Simulation summary

According to r2SCAN+rVV10, a rearranged, otherwise bare β-Si₃N₄(0001) slab with Cl adatoms at an areal density of 12.0 nm⁻² (simulation cell with a 1.50 nm² cross-section parallel to the surface) (remark: a rebuilt layer, which a real surface needn't reach) has a number of broken back bonds in the cell of 24.
According to r2SCAN+rVV10, bare ZrN(100) following hydrogen adsorption, 19.1 × 10¹⁴ cm⁻² H added (simulation cell with a 0.84 nm² cross-section parallel to the surface) (remark: a rebuilt layer, which a real surface needn't reach) has a number of broken back bonds in the cell of 8.
At the r2SCAN+rVV10 level, initially bare Si(111), with adatoms and rest atoms (2×2), after adsorbing 5.9 HCl per nm² (1.53 nm² cell) (remark: a rebuilt layer, which a real surface needn't reach) shows a number of broken back bonds in the cell of 9.